[HSE06 ΔSCF on r2SCAN+rVV10 geometries] hydroxylated α-Al2O3(0001), with 5.1 terminal OH and 5.1 bridging OH per nm², N atom (in NH4, which has no bond to the surface; bonded to 4 H; donating 5 H bonds to O) of reacted NH3 (turned into NH4 (with H from the slab, with no bond to the surface)), coverage 0.73 per nm² (remark: not checked against measurements; other products may be lower): XPS chemical shift of N 1s vs. N bonded to 3 H in NH3(g) = 1.63 eV
[HSE06 ΔSCF on r2SCAN+rVV10 geometries] amorphous SiO2 with 4.1 OH groups/nm², N atom (in C2H6NSb; bonded to 2 C and Sb) of the adsorbed product of the step O-H* + O-Sb(NMe2)2* → (O)2Sb(NMe2)* + HNMe2 (earlier: Sb(NMe2)3 binds at O-H and loses NMe2 as HNMe2), coverage 0.69 per nm² (remark: not checked against measurements; one small patch, and a learned potential made the glass; the surface is metastable, as it has a lower form; the product may have lower forms; less sure, as electrons probably drifted into a level that the hole pulls down): core-level N 1s binding-energy shift (relative to N bonded to 2 C and Sb in gaseous Sb(NMe2)3) = 0.55 eV
[HSE06 ΔSCF] Si3N4 on polar Al0.25Ga0.75N surfaces, N atom (bonded to 1 N at 1.64 Å, 2 Si at 1.77 to 1.82 Å and 1 Ga at 2.06 Å; 2.7 Å from the defect's centre; 1.4 Å into the amorphous Si3N4 from the interface at the metal face (0001) of Al0.25Ga0.75N) at an N dangling bond (backed by two Si and one Ga) (charge +1; 1.3 Å into the amorphous Si3N4 from the interface at the metal face (0001) of Al0.25Ga0.75N) in a stack (remark: atoms' shifts narrowly missed their lab check; one small model of the interface; includes a wider rearrangement of the stack): N 1s CLS vs. the same atom with the defect absent = 2.49 eV
[r2SCAN ΔSCF] wurtzite AlN (P63mc), Sc on Al's site next to Si on Al's site, charge +1, atom: N with 1 Si at 1.75 Å, 2 Al at 1.91 to 1.93 Å and 1 Sc at 2.09 Å, 1.7 Å from the defect (remark: such values missed their lab check): N 1s XPS chemical shift relative to the defect-free host = 0.83 eV, initial-state contribution to the N 1s core-level shift relative to the perfect crystal = 0.91 eV, final-state term of the N 1s CLS (referenced to the defect-free bulk) = -0.08 eV
[r2SCAN ΔSCF on r2SCAN+rVV10 geometries] bare, unpassivated (110) In0.5Ga0.5As, N atom (bonded to 2 C, and to Ga of the surface) of intact adsorbed pyridine, coverage 0.69 per nm² (remark: not checked against measurements; the alloy is an ordered stand-in; less sure, as electrons probably drifted into a level that the hole pulls down): N 1s binding energy shift referenced to N bonded to 2 C in gaseous C5H5N = 0.16 eV, final-state (screening) part of the N 1s shift (relative to N bonded to 2 C in gaseous pyridine) = -2.43 eV
[PBEsol ΔSCF on r2SCAN+rVV10 geometries] bare, unpassivated (111) Cu2O, N atom (in C8H21N2Si; bonded to 2 C and Si, and to Cu of the surface) of reacted SiH2(NEt2)2 (split into C8H21N2Si (on Cu and O) and H (on Cu)), coverage 0.81 per nm² (remark: not checked against measurements; another termination may be more stable; the surface is metastable, as it has a lower form; includes a rearrangement of the slab; other products may be lower): core-level N 1s binding-energy shift relative to N bonded to 2 C and Si in gaseous SiH2(NEt2)2 = 1.23 eV
[RPBE ΔSCF on r2SCAN+rVV10 geometries] Ru(0001), with a full layer of H in fcc hollows, N atom (bonded to 2 C and Si) of intact adsorbed SiH3(NMe2), coverage 0.99 per nm² (remark: not checked against measurements): core-level N 1s binding-energy shift (relative to N bonded to 2 C and Si in gaseous SiH3(NMe2), after adding the adsorbate-free surface's work function) = -0.91 eV
[HSE06 ΔSCF on r2SCAN geometries] B1 N1 (F-43m), defect pair of substitutional Si on the B site and substitutional Mg on the B site, charge 0, atom: N with 2 B at 1.51 Å, 1 Si at 1.64 Å and 1 Mg at 1.85 Å, 1.6 Å from the defect (remark: such values missed their lab check): N 1s XPS chemical shift relative to the defect-free host = -0.87 eV